monoclinic Al₂InP₂Sb (#8), -1.2% uniaxial strain along [100] | PET-OMat-S (machine-learned potential) | strain energy Es: 1.262 meV/atom | applied uniaxial stress (σ > 0 for tension): -1.302 GPa
wurtzite CdSe, -1.5% uniaxial strain along [11-20] | bond-order (force field) | strain energy Es: 1.216 meV/atom | applied uniaxial stress (σ > 0 for tension): -0.966 GPa
monoclinic As₂BaGeO₈ (#12), -1% biaxial strain in the (001) plane | PBEsol | strain energy Es: 1.570 meV/atom | mean in-plane stress σ∥ (positive = tensile): -1.826 GPa
tetragonal PPt₃Y (#99), -1% biaxial strain in the (001) plane | PET-MAD-S 1.6 (machine-learned potential) | strain energy Es: 2.228 meV/atom | mean in-plane stress σ∥ (positive = tensile): -2.116 GPa
orthorhombic CsI₄Li₂Rb (#44), +2% biaxial strain in the (100) plane, other dimensions held | r2SCAN | strain energy Es: 2.889 meV/atom | mean in-plane stress σ∥ (positive = tensile): 0.531 GPa
BaSi2 (P6/mmm), +1% uniaxial strain along [11-20], other dimensions held | MACE-MPA-0 (machine-learned potential) | strain energy Es: 0.550 meV/atom | applied uniaxial stress (σ > 0 for tension): 0.668 GPa
half-Heusler GePtTi (#216), +3% biaxial strain in the (110) plane, other dimensions held | SCAN+rVV10 | strain energy Es: 37.50 meV/atom | mean in-plane stress σ∥ (positive = tensile): 10.99 GPa
tetragonal BaSe₃ (#113), +3.6% uniaxial strain along [100], other dimensions held | r2SCAN | strain energy Es: 5.946 meV/atom | applied uniaxial stress (σ > 0 for tension): 1.744 GPa
orthorhombic ordered Sn₀.₆Si₀.₄ (#44), -1% uniaxial strain along [010] | HSE06 | strain energy Es: 0.927 meV/atom | applied uniaxial stress (σ > 0 for tension): -1.042 GPa
tetragonal Pt₂Si₂TiZr (#115), -2.4% biaxial strain in the (100) plane | MACE-MPA-0+D3(BJ) (machine-learned potential) | strain energy Es: 18.83 meV/atom | mean in-plane stress σ∥ (positive = tensile): -7.348 GPa
orthorhombic AuCdCsSe₂ (#67), +0.75% biaxial strain in the (001) plane | PET-OMAD-S (machine-learned potential) | strain energy Es: 0.221 meV/atom | mean in-plane stress σ∥ (positive = tensile): 0.162 GPa
YRh2NiB (P4/mmm), +2% uniaxial strain along [100] | PET-MAD-S 1.6 (machine-learned potential) | strain energy Es: 4.229 meV/atom | applied uniaxial stress (σ > 0 for tension): 4.776 GPa